{"formula": "Mo₅Ta", "sg": "Cmmm, #65", "xc": "DFT (PBE)", "longest Mo bond length in the first coordination shell [Å]": 3.210}
{"formula": "ordered GaAs₀.₄Sb₀.₆", "sg": "R3m, #160", "case": "(0001) plane strained biaxially by +2%, remaining dimensions unchanged", "xc": "DFT (PBEsol)", "strain energy [meV/atom]": 8.280, "average in-plane stress (σxx + σyy)/2 (tensile > 0) [GPa]": 2.550}
{"formula": "TiSiC2", "sg": "P3m1", "xc": "PET-OMat-S (machine-learned potential)", "heat of formation [eV/atom]": -0.16}
{"formula": "Ge₃C", "sg": "P3m1, #156", "case": "-0.8% isotropic strain within the (0001) plane", "xc": "DFT (PBE)", "strain perpendicular to the (0001) plane [%]": 0.283}